Simulation summary

Crystal & Symmetry & Theory & Net magnetic moment [μB/atom] \\
\hline
CoCl2 & I-43m & r2SCAN+U+rVV10 & 0.00 \\
Ca3Y3MnSe8 (calcium yttrium manganese selenide) & R-3m & r2SCAN+rVV10 & 0.00 \\
Y6RhBr10 (yttrium rhodium bromide) & P-1 & r2SCAN+rVV10 & 0.06 \\
Ti10Sn3Sb3 & P-62m & r²SCAN & 0.15 \\